Simulation summary

Q: What does r2SCAN+rVV10 give for an adsorbed niobium cluster of 3 atoms on clean AlN(10-10) (lowest-energy structure found, unreacted with the surface) (remark: this method missed its lab check; the flat form isn't level)?
A: The energy gain per atom on clustering of isolated adatoms (positive if clustering is favorable) is 1.17 eV, the energy to remove one atom from the cluster as an isolated adatom is 2.29 eV, the formation energy per atom with respect to bulk metal is 1.86 eV and the cluster binding energy per atom with respect to atoms in vacuum (> 0 if bound) is 4.90 eV.

Task: estimate the PBE0-D3(BJ)/SMD//B3LYP-D4 with 12 explicit outer waters result for the dissociation of aqueous [MoO2(C2HO4)2(H2O)] into H⁺ and [MoO2(C2H2O4)(C2O4)(OH)]⁻ (ligand, in any protonation state: oxalate) (remark: the same calculation in ωB97M-V/SMD missed its lab check; the method's mean absolute error on like measurements is 2.2 log units).
Answer: pKa (25 °C) -5.4

Q: What does transition-state theory with Eckart tunneling on CCSD(T)//ωB97X-D3(BJ) give for the gas-phase oxidative addition RhH(CO)3 + N2H4 → RhH(NH2)2(CO)3 (remark: the same calculation in ωB97M-V missed its lab check on rates; spin-contaminated; may be far slower at low pressure; its basis overbinds saddles with such heavy atoms, so the barrier is probably too low)?
A: The log10 of the high-pressure-limit rate constant (cm³ molecule⁻¹ s⁻¹) at 100 °C is -39.1, the log10 of the high-pressure-limit rate constant (cm³ molecule⁻¹ s⁻¹) at 200 °C is -33.6, the log10 of the high-pressure-limit rate constant (cm³ molecule⁻¹ s⁻¹) at 300 °C is -29.9 and the log10 of the high-pressure-limit rate constant (cm³ molecule⁻¹ s⁻¹) at 400 °C is -27.3.

Task: estimate the DD-r2SCAN result for a F dopant on an O site (FO) in baddeleyite (ZrO2) (at the O site with 3 Zr neighbors (average distance 2.09 Å), spin moment 0 μB in the +1 charge state and 1 μB in the 0 charge state) (remark: from an extrapolated curve; such barriers missed their lab check, and real ones can be far lower).
Answer: classical electron capture barrier at charge +1 from the configuration coordinate diagram 0.02 eV and nonradiative electron capture barrier in the Marcus approximation, charge state +1 before capture 0.03 eV

Task: estimate the HSE06 result for an In dopant on a Sn site complexed with a Sb dopant on a Sn site (InSn–SbSn) in rutile SnO2 (charge +1, spin 1/2, about Cs symmetry, nucleus: Sn with 6 O at 2.01 to 2.17 Å, 2.17 Å from the atom with the most spin) (remark: the isotropic part lacks core polarization).
Answer: isotropic ¹¹⁹Sn hyperfine coupling constant A_iso 102 MHz and ¹¹⁹Sn dipolar hyperfine coupling T (A∥ = a_iso + 2T) 5.52 MHz

Q: What does r2SCAN+rVV10 give for the Ir(100) surface carrying 6.8 adsorbed nitrogen atoms per nm², with no termination before adsorption (in-plane supercell area: 1.18 nm2)?
A: The number of back bonds broken in the simulation cell is 0.

Task: estimate the G0W0@r2SCAN + r2SCAN+rVV10 relaxation energies result for a P dopant on a Zn site (PZn) in ordered Mg0.5Zn0.5Se [P-4m2, No. 115] (alloy with an ordered atomic arrangement) (remark: a charge may not be stable; the host's gap may be too narrow; not converged with the cell's size; not checked against measurements).
Answer: (+2/+1) defect level above the top of the valence band 0.83 eV and (−1/−2) defect level above the top of the valence band 3.24 eV

Q: What does r²SCAN give for Zn at the coincidence interface of Cu(111) with Ta-terminated rock-salt TaN(111) (substituting on the most compressed Cu site, one solute atom per 0.72 nm², matched at 13:9 surface cells, rotated by 13.9°, TaN strained by -2.3% and -2.3%) (remark: not checked against measurements; an idealized interface, with no sites tried inside the TaN; the partner has distorted)?
A: The ΔE_seg (bulk Cu substitutional reference, negative = exothermic segregation) is 0.08 eV.

Q: What does RPBE//r2SCAN+rVV10 give for the reaction O-SiH2(NHtBu)* + HCOOH → O-SiH2(O2CH)* + tBuNH2 (co-reactant's ligand exchange; following O-H* + SiH2(NHtBu)2 → O-SiH2(NHtBu)* + tBuNH2; the grafted Si is bonded to one O of the surface) on SiO2(101) (α-cristobalite, 4.9 single silanols/nm²) (computational cell spanning 1.63 nm^2) (remark: r2SCAN+rVV10 missed its lab check on barriers; a barrierless path may exist; a higher saddle may lie on the way; a lower path may exist; the by-product is still bonded; the saddle covers only a later part of the step; the saddle covers only part of the step)?
A: The back-reaction barrier from the surface-bound products is 0.00 eV.

Task: estimate the HISS result for P on Si's site with added H near the interface of nitrided SiO2 on the polar faces of 4H-SiC (5.8 Å into the 4H-SiC from interface 1, the Si face, (0001), of 4H-SiC against nitrided SiO2) (remark: one site in one model; not checked against measurements).
Answer: energy of the passivation reaction with atoms taken from or returned to H2 molecules, for a Fermi level in the middle of the 4H-SiC band gap (negative when exothermic) 2.29 eV

Q: What does r²SCAN give for vacancy-mediated Sc diffusion in RhAl [Pm-3m, No. 221] (replacing aluminum, with an aluminum-site vacancy as its partner) (remark: this method missed its lab check)?
A: The extrinsic diffusion activation energy (fixed vacancy concentration) is 2.23 eV.

Task: estimate the HSE06 on r2SCAN+rVV10 geometries result for 2H-MoS2:Te (P63/mmc, [Te] = 7.7×10²⁰ cm⁻³, 2.08% of S sites) (ordered uncharged dopants in a bulk layered crystal, r2SCAN+rVV10-optimized lattice of the undoped material, spin-orbit effects ignored) (remark: this method missed its lab check).
Answer: computed doped-minus-undoped band gap difference using the host-like band edges -0.043 eV

Task: estimate the r2SCAN with HSE06 band edges result for a Sb dopant on a Zn site (SbZn) in ordered Mg0.125Zn0.875Se [F-43m, No. 216] (alloy with ordered site occupancy, 4b crystallographic site with 4 adjacent selenium atoms, 2.47 Å away on average).
Answer: zero-phonon transition energy for hole capture by the q = 0 defect 1.94 eV, structural relaxation energy after a defect of charge 0 captures a hole 0.59 eV, avg. phonon energy (h⁺ capture at q = 0) 14 meV, lower-bound estimate of the Huang–Rhys parameter S for hole trapping in charge state 0 43.6, classical energy barrier for hole capture by multiphonon emission at charge 0 0.77 eV and spectral width of the emission at room temperature (h⁺ capture, initial q = 0) 0.42 eV

Task: estimate the optB88-vdW//rev-vdW-DF2 result for the surface reaction SiF2N(CH3)2* → N(CH3)2* + SiF2* on C54 TiSi2(131) (Si/Ti termination, a < b < c setting) (remark: the same calculation in rev-vdW-DF2 missed its lab check).
Answer: Ea from the adsorbed reactant 0.51 eV

Task: estimate the rev-vdW-DF2 result for the reaction H2* → 2 H* on Ni-terminated δ-Ni2Si(100) (axes b < a < c) precovered with 5.7 SiCl per nm² (periodic surface cell of 1.05 square nanometres) (remark: not checked against measurements).
Answer: ΔrE for separately adsorbed species -0.16 eV

Q: What does r2SCAN+rVV10 give for the reaction Ge-Ge + HF → Ge-F + H-Ge of one molecule with one Ge-Ge bond in amorphous-phase GeSe (encounter complex, one 2.53 Å Ge–Ge bond taken as typical, attacked Ge bonded to 2 Se and 2 Ge, leaving Ge to 2 Se and 2 Ge angled at 95°, 108°, 139° from the bond) (remark: a learned potential made the glass)?
A: The Bader effective charge of the Ge being attacked is 0.60 e, the Bader charge of the leaving germanium is 0.55 e, the Bader effective charge of the F atom originating from the molecule is -0.82 e and the Bader charge on the transferred H atom is 0.70 e.

Q: What does transition-state theory with Eckart tunneling on ωB97M-V//ωB97X-D3(BJ) give for the gas-phase ligand exchange Ir(cod)Cp + Al(CH3)3 → Ir(CH3)(cod) + Al(CH3)2Cp (cod: 1,5-cyclooctadiene) (remark: not checked against measurements; in ωB97M-V at 300 °C it's limited by the products' separation, so only an upper bound; part of the path wasn't followed, so the barrier may be higher)?
A: The decadic logarithm of the fraction of reactive collisions in the infinite-pressure limit at 100 °C is -24.3, the decadic logarithm of the fraction of reactive collisions in the infinite-pressure limit at 200 °C is -18.9, the decadic logarithm of the fraction of reactive collisions in the infinite-pressure limit at 300 °C is -15.4 and the decadic logarithm of the fraction of reactive collisions in the infinite-pressure limit at 400 °C is -12.9.

Q: What does RPBE ΔSCF on r2SCAN+rVV10 geometries give for a C atom (bonded to 2 H, N and C; one of 6 alike) of intact adsorbed Ta(NtBu)(NEt2)3 on bare Ru(0001) surface (0.63 nm⁻² coverage) (remark: its lab check passed, but had no case like this)?
A: The binding energy of the C 1s photoemission line (zero at the Fermi level, calibrated using one measured line) is 285.48 eV.

Q: What does r²SCAN give for near-interfacial V_O defect with one H atom added, a-La2O3 on a-SiO2 (0.5 Å into the a-La2O3 from interface 1) (remark: one site in one model; includes a wider rearrangement of the stack; not checked against measurements)?
A: The energy released on binding a free H atom, with the defect in charge state 0 both before and after is 1.91 eV and the binding energy of H relative to a free H atom (positive if bound), Fermi level at the CBM of amorphous La2O3 is 3.17 eV.

Task: estimate the r²SCAN result for the N_O substitutional defect near the amorphous SiO2–amorphous InGaZnO4 interface, model 2 (6.4 Å into the a-InGaZnO4 from interface 1) (remark: one site in one model; shallow levels aren't counted; includes a wider rearrangement of the stack; a more oxidized form may be more stable).
Answer: stable charge state at the VBM of amorphous InGaZnO4 5 e

Task: estimate the PBEsol on r2SCAN+rVV10 geometries result for a shorted capacitor of wurtzite Al0.67Sc0.33N (0001) between Mo(110) electrodes (8 cation planes thick, ordered alloy with zigzag chains of the rarer cation, bcc Mo strained to fit the film, abrupt single-domain model, with Ru in place of the metal of the electrode's first plane at its top interface, polarized away from the top interface) (remark: not checked against measurements; an electrode reconstructed).
Answer: normal component of the electric field within the film (negative if directed against the polarisation) -1.1 MV/cm

Task: estimate the ωB97M-V//ωB97X-D3(BJ) result for the gas-phase dissociative ionization e⁻ + Sn(dmae)2 → Sn(dmae) + dmae⁺ (rearranged) + 2 e⁻ (dmae: 2-dimethylaminoethoxo) (remark: not checked against measurements).
Answer: thermodynamic threshold energy at 0 K 8.76 eV

Task: estimate the PBEsol ΔSCF on r2SCAN+rVV10 geometries result for a Cl atom (bonded to 3 Ta of the surface) of reacted SiMe3Cl (split into C3H9Si (on Ta) and Cl (on Ta)) on bare Ta(110) surface (0.81 nm⁻² coverage) (remark: not checked against measurements; other products may be lower).
Answer: core-level Cl 2p3/2 binding-energy shift (relative to Cl bonded to Si in gaseous SiMe3Cl, after adding the adsorbate-free surface's work function) -0.62 eV

Q: What does r2SCAN with a full core hole give for a random O atom in amorphous oxide with a metal composition of In:Ga:Zn = 1:3:2 (without defects) (remark: such values missed their lab check; a learned potential made the glass)?
A: The ⟨E_onset⟩ of the O K edge (mean of 64 sites, σ_abs = 0.25 Mb, broadening 1 eV, aligned to exp. ZnO peak) is 532.41 eV, the O K-edge onset (σ = 0.25 Mb, 1 eV broadening, calibrated to expt. ZnO peak, min. of 64 sites) is 531.23 eV, the highest O K-edge XAS onset energy among 64 sites (at a cross section of 0.25 Mb, broadened by 1 eV, aligned to the experimental ZnO peak) is 533.34 eV, the site-to-site variation in the oxygen K-edge onset (1σ, 64 sites) is 0.46 eV, the mean O K-edge onset energy of the 17 sites coordinated by 2 Ga and 1 Zn (at a cross section of 0.25 Mb, 1 eV broadening, aligned to the experimental ZnO peak) is 532.66 eV and the mean O K-edge absorption onset over the 7 sites bonded to 3 Ga (cross-section threshold 0.25 Mb, 1 eV broadening, calibrated to the measured ZnO peak) is 532.95 eV.